Simulation summary

Task: estimate the DFT (r2SCAN) result for a (001)-oriented GeS4Sr2 surface (space group Ama2).
Answer: surface energy 0.48 J/m²